Calculated properties

formula  case  theory  remark  result
amorphous Ga2O3 (a-Ga2O3)  O atom (bonded to 4 Ga; to 3 Ga without the defect; 2.29 Å from the defect) at interstitial H (charge -1; as H on metal; nearest metals Ga at 1.6 Å, Ga at 1.8 Å, Ga at 2.8 Å, Ga at 2.8 Å and Ga at 3.0 Å)  HSE06 on r2SCAN geometries  such values missed their lab check; a learned potential made the glass; usually not the lowest form at this charge; includes a lasting rearrangement of the glass  ¹⁷O quadrupole coupling C_Q (eQV_zz/h) 2.66 MHz
non-crystalline In–Ga–Zn oxide with [In]:[Ga]:[Zn] = 2:3:1  O atom (bonded to 2 Ga and 1 Zn; 3.17 Å from the defect) at an O vacancy with one H 4.2 Å away (charge -1; as H on metal; the missing O was bonded to 2 In and 2 Ga; the metals nearest to the vacant site are In at 1.6 Å, Zn at 1.8 Å, Ga at 1.9 Å, Ga at 3.1 Å and Ga at 3.6 Å)  r²SCAN  such values missed their lab check; a learned potential made the glass; it may ionize in a larger cell; metals trap two of the electrons, and in HSE06 such forms are almost never as stable as charge +1  ¹⁷O quadrupole coupling C_Q (eQV_zz/h) 5.70 MHz; quadrupolar asymmetry 0.34
non-crystalline In–Ga–Zn oxide with [In]:[Ga]:[Zn] = 3:2:1  O atom (bonded to 2 In and 2 Ga; 2.74 Å from the defect) at an O vacancy with two H 2.1 and 4.1 Å away (charge +2; as one H on metal and a hydroxyl; the missing O was bonded to 1 In and 2 Ga; the metals nearest to the vacant site are Ga at 2.4 Å, In at 2.5 Å, Ga at 2.6 Å, In at 3.2 Å and In at 3.3 Å)  HSE06 on r2SCAN geometries  such values missed their lab check; a learned potential made the glass  ¹⁷O quadrupole coupling C_Q (eQV_zz/h) -3.05 MHz
amorphous In-Zn oxide (In:Zn = 1:2)  O atom (bonded to 4 Zn; 3.66 Å from the defect) at an O vacancy (charge 0; the missing O was bonded to 4 Zn; nearest metals Zn at 1.4 Å, Zn at 1.6 Å, Zn at 1.7 Å, Zn at 2.3 Å and Zn at 3.1 Å)  HSE06 on r2SCAN geometries  such values missed their lab check; a learned potential made the glass  ¹⁷O quadrupole coupling C_Q (eQV_zz/h) 2.91 MHz
non-crystalline In–Ga–Zn oxide with [In]:[Ga]:[Zn] = 3:1:1  O atom (bonded to 3 In and 1 Zn; 3.07 Å from the defect) at an O vacancy holding one H (charge +1; as H on metal; the missing O was bonded to 3 In and 1 Zn; nearest metals In at 2.1 Å, In at 2.2 Å, Zn at 2.2 Å, In at 2.4 Å and Ga at 2.9 Å)  HSE06 on r2SCAN geometries  such values missed their lab check; a learned potential made the glass; the sign means little, as η is near 1  ¹⁷O quadrupole coupling C_Q (eQV_zz/h) 2.28 MHz
amorphous InGaO_x (In/Ga = 1/5)  O atom (neighbours Ga at 1.83 Å (which has 4 O), Ga at 1.86 Å (4 O), In at 2.27 Å (5 O); 3.31 Å from the defect) at an O vacancy (charge 0; the missing O was bonded to 3 Ga; nearest metals Ga at 1.7 Å, Ga at 2.2 Å, Ga at 2.2 Å, Ga at 3.4 Å and Ga at 3.5 Å)  r²SCAN  such values missed their lab check; a learned potential made the glass; includes a lasting rearrangement of the glass  ¹⁷O quadrupole coupling C_Q (eQV_zz/h) 5.46 MHz; quadrupolar asymmetry 0.15
amorphous GaZnO_x (Ga/Zn = 1/5)  O atom (bonded to 4 Zn; to 5 Zn without the defect; 3.02 Å from the defect) at interstitial H (charge -1; as a hydroxyl; nearest metals Zn at 2.3 Å, Zn at 2.3 Å, Zn at 2.4 Å, Zn at 2.6 Å and Zn at 2.9 Å)  LAK on r2SCAN geometries  such values missed their lab check; a learned potential made the glass; it may ionize in a larger cell; metals trap two of the electrons, and in HSE06 such forms are almost never as stable as charge +1; includes a lasting rearrangement of the glass  ¹⁷O quadrupole coupling C_Q (eQV_zz/h) 1.46 MHz
amorphous In-Ga oxide (In:Ga = 1:1)  O atom (bonded to 2 In and 1 Ga; 2.58 Å from the defect) at an O vacancy with one H 3.4 Å away (charge -1; as H on metal; the missing O was bonded to 3 In and 1 Ga; the metals nearest to the vacant site are In at 1.5 Å, In at 2.0 Å, Ga at 2.2 Å, In at 3.3 Å and Ga at 3.6 Å)  HSE06 on r2SCAN geometries  such values missed their lab check; a learned potential made the glass; metals trap two of the electrons, and in HSE06 such forms are almost never as stable as charge +1  ¹⁷O quadrupole coupling C_Q (eQV_zz/h) 4.58 MHz
amorphous In2O3  O atom (bonded to 4 In; 3.91 Å from the defect) at interstitial H (charge -1; as H on metal; nearest metals In at 1.9 Å, In at 2.0 Å, In at 2.9 Å, In at 3.3 Å and In at 3.4 Å)  HSE06 on r2SCAN geometries  such values missed their lab check; a learned potential made the glass; the structure isn't a minimum in HSE06; usually not the lowest form at this charge  ¹⁷O quadrupole coupling C_Q (eQV_zz/h) 2.31 MHz
amorphous GaZnO_x (Ga/Zn = 2/1)  O atom (bonded to 2 Ga and 1 Zn; 3.56 Å from the defect) at an O vacancy (charge +2; the missing O was bonded to 2 Ga and 2 Zn; nearest metals Ga at 2.1 Å, Zn at 2.2 Å, Ga at 2.4 Å, Ga at 3.5 Å and Zn at 3.5 Å)  r²SCAN  such values missed their lab check; a learned potential made the glass; includes a lasting rearrangement of the glass  ¹⁷O quadrupole coupling C_Q (eQV_zz/h) 6.22 MHz; quadrupolar asymmetry 0.69
amorphous InGaO_x (In/Ga = 1/2)  O atom (bonded to 2 In and 1 Ga; 3.10 Å from the defect) at an O vacancy with one H 3.4 Å away (charge +1; as H on metal; the missing O was bonded to 1 In and 3 Ga; the metals nearest to the vacant site are Ga at 1.8 Å, Ga at 2.0 Å, Ga at 2.2 Å, In at 2.7 Å and Ga at 3.3 Å)  HSE06 on r2SCAN geometries  such values missed their lab check; a learned potential made the glass  ¹⁷O quadrupole coupling C_Q (eQV_zz/h) 3.92 MHz
amorphous In-Ga oxide (In:Ga = 2:1)  O atom (bonded to 3 In; 2.92 Å from the defect) at interstitial H (charge -1; as H on metal; nearest metals Ga at 1.6 Å, In at 2.3 Å, In at 2.9 Å, In at 3.5 Å and In at 3.6 Å)  r²SCAN  such values missed their lab check; a learned potential made the glass; usually not the lowest form at this charge; includes a lasting rearrangement of the glass  ¹⁷O quadrupole coupling C_Q (eQV_zz/h) 4.24 MHz; quadrupolar asymmetry 0.32
amorphous In-Ga-Zn oxide (In:Ga:Zn = 1:4:1)  O atom (of a hydroxyl; neighbours Ga at 1.93 Å (which has 4 O), Zn at 1.95 Å (4 O); H at 0.981 Å; 0.98 Å from the defect) at an O vacancy holding two H (charge +2; as one H on metal and a hydroxyl; the missing O was bonded to 2 Ga and 1 Zn; nearest metals Ga at 1.9 Å, Ga at 2.2 Å, Zn at 2.6 Å, Ga at 3.0 Å and Ga at 3.6 Å)  r²SCAN  such values missed their lab check; a learned potential made the glass; the sign means little, as η is near 1  ¹⁷O quadrupole coupling C_Q (eQV_zz/h) 5.69 MHz; quadrupolar asymmetry 0.94
amorphous In-Zn oxide (In:Zn = 2:1)  O atom (bonded to 4 In; 2.76 Å from the defect) at an O vacancy holding one H (charge -1; as H on metal; the missing O was bonded to 3 In; nearest metals In at 1.8 Å, In at 2.0 Å, In at 3.0 Å, In at 3.5 Å and Zn at 3.5 Å)  r²SCAN  such values missed their lab check; a learned potential made the glass; it may ionize in a larger cell; metals trap two of the electrons, and in HSE06 such forms are almost never as stable as charge +1; includes a lasting rearrangement of the glass  ¹⁷O quadrupole coupling C_Q (eQV_zz/h) -1.68 MHz; quadrupolar asymmetry 0.33
non-crystalline In–Ga–Zn oxide with [In]:[Ga]:[Zn] = 1:3:2  O atom (bonded to 3 Ga at 1.86 to 1.92 Å), quenched, defect-free, sample ID 6  r²SCAN  such values missed their lab check; a learned potential made the glass  ¹⁷O quadrupole coupling C_Q (eQV_zz/h) 4.71 MHz; quadrupolar asymmetry 0.26
amorphous InGaO_x (In/Ga = 3/1)  O atom (bonded to 3 In at 2.06 to 2.19 Å), quenched, defect-free, sample ID 6  r²SCAN  such values missed their lab check; a learned potential made the glass  ¹⁷O quadrupole coupling C_Q (eQV_zz/h) 5.21 MHz; quadrupolar asymmetry 0.19
non-crystalline In–Ga–Zn oxide with [In]:[Ga]:[Zn] = 2:1:2  O atom (bonded to 2 In and 1 Ga at 1.91 to 2.15 Å), quenched, defect-free, sample ID 6  HSE06 on r2SCAN geometries  such values missed their lab check; a learned potential made the glass; the sign means little, as η is near 1  ¹⁷O quadrupole coupling C_Q (eQV_zz/h) -2.95 MHz
amorphous InZnO_x (In/Zn = 1/3)  O atom (bonded to 1 In and 3 Zn; 3.08 Å from the defect) at an O vacancy holding one H (charge +1; as H on metal; the missing O was bonded to 1 In and 3 Zn; nearest metals Zn at 2.0 Å, Zn at 2.1 Å, In at 2.4 Å, Zn at 2.8 Å and Zn at 3.4 Å)  r²SCAN  such values missed their lab check; a learned potential made the glass  ¹⁷O quadrupole coupling C_Q (eQV_zz/h) 3.03 MHz; quadrupolar asymmetry 0.54
non-crystalline In–Ga–Zn oxide with [In]:[Ga]:[Zn] = 1:2:1  O atom (bonded to 2 Ga and 2 Zn; 3.94 Å from the defect) at interstitial H (charge -1; as H on metal; nearest metals Ga at 1.6 Å, Zn at 2.1 Å, In at 2.8 Å, Zn at 3.0 Å and Zn at 3.2 Å)  LAK on r2SCAN geometries  such values missed their lab check; a learned potential made the glass; usually not the lowest form at this charge  ¹⁷O quadrupole coupling C_Q (eQV_zz/h) 1.50 MHz
amorphous GaZnO_x (Ga/Zn = 1/2)  O atom (neighbours Ga at 1.93 Å (which has 4 O), Zn at 1.95 Å (4 O), Zn at 2.00 Å (4 O), Zn at 2.11 Å (5 O); 1.43 Å from the defect) at an O vacancy (charge +2; the missing O was bonded to 1 Ga and 3 Zn; nearest metals Ga at 1.8 Å, Zn at 2.2 Å, Zn at 2.3 Å, Zn at 2.3 Å and Zn at 3.1 Å)  LAK on r2SCAN geometries  such values missed their lab check; a learned potential made the glass; the sign means little, as η is near 1  ¹⁷O quadrupole coupling C_Q (eQV_zz/h) 2.15 MHz; quadrupolar asymmetry 0.91
amorphous GaZnO_x (Ga/Zn = 5/1)  O atom (bonded to 2 Ga and 1 Zn; 3.98 Å from the defect) at an O vacancy (charge +2; the missing O was bonded to 2 Ga and 1 Zn; nearest metals Zn at 2.2 Å, Ga at 2.4 Å, Ga at 2.9 Å, Zn at 3.3 Å and Ga at 3.3 Å)  LAK on r2SCAN geometries  such values missed their lab check; a learned potential made the glass; includes a lasting rearrangement of the glass  ¹⁷O quadrupole coupling C_Q (eQV_zz/h) 4.29 MHz
amorphous In-Ga-Zn oxide (In:Ga:Zn = 2:1:1)  O atom (bonded to 4 In; 3.39 Å from the defect) at an O vacancy holding one H (charge +1; as H on metal; the missing O was bonded to 1 In, 2 Ga and 1 Zn; nearest metals Ga at 1.8 Å, Zn at 1.8 Å, In at 2.2 Å, Ga at 2.9 Å and In at 3.7 Å)  r²SCAN  such values missed their lab check; a learned potential made the glass  ¹⁷O quadrupole coupling C_Q (eQV_zz/h) 2.91 MHz; quadrupolar asymmetry 0.71
amorphous In-Zn oxide (In:Zn = 5:1)  O atom (neighbours In at 2.17 Å (which has 4 O), In at 2.18 Å (5 O), In at 2.19 Å (6 O), In at 2.33 Å (6 O); 3.61 Å from the defect) at an O vacancy holding two H (charge 0; as two H on metals; the missing O was bonded to 2 In and 1 Zn; nearest metals Zn at 1.9 Å, In at 2.2 Å, In at 2.4 Å, Zn at 3.2 Å and In at 3.4 Å)  r²SCAN  such values missed their lab check; a learned potential made the glass; the structure isn't a minimum in HSE06  ¹⁷O quadrupole coupling C_Q (eQV_zz/h) 2.27 MHz; quadrupolar asymmetry 0.67
non-crystalline In–Ga–Zn oxide with [In]:[Ga]:[Zn] = 2:1:3  O atom (bonded to 2 Ga and 1 Zn at 1.84 to 1.97 Å), quenched, defect-free, sample ID 5  r²SCAN  such values missed their lab check; a learned potential made the glass  ¹⁷O quadrupole coupling C_Q (eQV_zz/h) 3.07 MHz; quadrupolar asymmetry 0.89
amorphous In-Ga-Zn oxide (In:Ga:Zn = 1:3:6)  O atom (bonded to 2 Ga and 2 Zn at 1.90 to 2.26 Å), defect-free, quenched sample 5  HSE06 on r2SCAN geometries  such values missed their lab check; a learned potential made the glass  ¹⁷O quadrupole coupling C_Q (eQV_zz/h) 2.71 MHz
amorphous InZnO_x (In/Zn = 1/1)  O atom (bonded to 1 In and 2 Zn; 2.63 Å from the defect) at an O vacancy with one H 2.2 Å away (charge -1; as H on metal; the missing O was bonded to 2 In and 1 Zn; the metals nearest to the vacant site are In at 1.6 Å, In at 1.8 Å, Zn at 2.3 Å, In at 3.2 Å and In at 3.3 Å)  r²SCAN  such values missed their lab check; a learned potential made the glass; the structure isn't a minimum in HSE06; it may ionize in a larger cell; metals trap two of the electrons, and in HSE06 such forms are almost never as stable as charge +1  ¹⁷O quadrupole coupling C_Q (eQV_zz/h) 3.90 MHz; quadrupolar asymmetry 0.25
amorphous InGaZnO4 (cooled at 3 K/ps)  O atom (bonded to 4 In at 2.10 to 2.27 Å), defect-free, quenched sample 6  HSE06 on r2SCAN geometries  such values missed their lab check; a learned potential made the glass  ¹⁷O quadrupole coupling C_Q (eQV_zz/h) 1.02 MHz
non-crystalline In–Ga–Zn oxide with [In]:[Ga]:[Zn] = 4:2:3  O atom (bonded to 3 In and 1 Ga; 3.38 Å from the defect) at an O vacancy holding one H (charge -1; as H on metal; the missing O was bonded to 1 In, 1 Ga and 2 Zn; nearest metals Zn at 1.6 Å, Ga at 1.7 Å, Zn at 2.0 Å, In at 2.6 Å and Zn at 3.2 Å)  LAK on r2SCAN geometries  such values missed their lab check; a learned potential made the glass; it may ionize in a larger cell; metals trap two of the electrons, and in HSE06 such forms are almost never as stable as charge +1  ¹⁷O quadrupole coupling C_Q (eQV_zz/h) 1.73 MHz
non-crystalline In–Ga–Zn oxide with [In]:[Ga]:[Zn] = 1:1:4  O atom (bonded to 2 In and 2 Zn at 1.99 to 2.40 Å), quenched, defect-free, sample ID 6  r²SCAN  such values missed their lab check; a learned potential made the glass  ¹⁷O quadrupole coupling C_Q (eQV_zz/h) -2.45 MHz; quadrupolar asymmetry 0.11
amorphous GaZnO_x (Ga/Zn = 1/1)  O atom (bonded to 1 Ga and 2 Zn; to 1 Ga and 3 Zn without the defect; 2.81 Å from the defect) at an O vacancy (charge 0; the missing O was bonded to 2 Ga and 1 Zn; nearest metals Zn at 1.4 Å, Ga at 1.7 Å, Ga at 3.0 Å, Ga at 3.1 Å and Ga at 3.4 Å)  r²SCAN  such values missed their lab check; a learned potential made the glass  ¹⁷O quadrupole coupling C_Q (eQV_zz/h) -2.90 MHz; quadrupolar asymmetry 0.81
amorphous InZnO_x (In/Zn = 1/5)  O atom (bonded to 2 In and 2 Zn at 1.97 to 2.33 Å), quenched, defect-free, sample ID 6  r²SCAN  such values missed their lab check; a learned potential made the glass  ¹⁷O quadrupole coupling C_Q (eQV_zz/h) 1.70 MHz; quadrupolar asymmetry 0.70
non-crystalline In–Ga–Zn oxide with [In]:[Ga]:[Zn] = 5:1:3  O atom (bonded to 2 In, 1 Ga and 1 Zn; to 1 In, 1 Ga and 2 Zn without the defect; 1.74 Å from the defect) at an O vacancy holding one H (charge +1; as H on metal; the missing O was bonded to 2 In and 2 Zn; nearest metals In at 1.9 Å, Zn at 2.0 Å, Zn at 2.4 Å, In at 2.6 Å and Ga at 3.5 Å)  r²SCAN  such values missed their lab check; a learned potential made the glass; the sign means little, as η is near 1  ¹⁷O quadrupole coupling C_Q (eQV_zz/h) 2.46 MHz; quadrupolar asymmetry 0.92